crystal  case  theory  remark  result
(101)-oriented alpha-cristobalite SiO₂ with 4.9 Q3 Si-OH surface sites per nm²  band of the O-H stretch of OH bonded to Si (3 modes per cell) at the reacting site before the step O-H* + SiMe3Cl → O-SiMe2Cl* + CH4, in-plane cell area of 1.6 nm²  rev-vdW-DF2  such values missed their lab check in r2SCAN+rVV10  harmonic wavenumber (intensity-weighted mean) 3622 cm-1
otherwise H-terminated Si(001)-2×1  loss peak (mostly the Ge-H stretch of GeH2 bonded to two Si; the higher in wavenumber of 2 such) in the infrared difference spectrum (after less before, reacting groups only, field normal to the surface, 20 cm-1 line width) of the step Cl* + H* → HCl(g) (with both atoms from the first of two neighbouring top atoms that aren't dimerised (SiH-Cl and GeH-H); each site atom also has an outer H), in-plane cell area of 2.4 nm²  r2SCAN+rVV10  the product may have lower forms  harmonic wavenumber 2153 cm-1
(0001) surface of β-Si₃N₄ bearing 6.0 NH₂ and 6.0 NH per square nanometer  band of the bend of NH bonded to two Si (mixed with the antisymmetric Si-N stretch of NH bonded to two Si; the 2nd highest in wavenumber of 3 such; one mode per cell) at the reacting site after the step Mo(CO)6 → Mo(CO)5* + CO, in-plane cell area of 1.5 nm²  rev-vdW-DF2  such values missed their lab check in r2SCAN+rVV10; the product may have lower forms  harmonic wavenumber 1131 cm-1